| compound | system | theory | remark | C_Q (e²qQ/h) of ⁶⁷Zn [MHz] | electric field gradient asymmetry parameter |
|---|---|---|---|---|---|
| a-InGaZnO<sub>4</sub> at a low density of 5.53 g/cm³ | Zn atom (bonded to 4 O; 3.77 Å from the defect) at an O vacancy holding one H (charge -1; as H on metal; the missing O was bonded to 3 In and 1 Zn; nearest metals In at 1.7 Å, Zn at 2.0 Å, In at 2.5 Å, In at 2.7 Å and In at 2.8 Å) | DFT-r2SCAN | such values missed their lab check; a learned potential made the glass; it may ionize in a larger cell; metals trap two of the electrons, and in HSE06 such forms are almost never as stable as charge +1; the sign means little, as η is near 1 | -21.0 | 0.92 |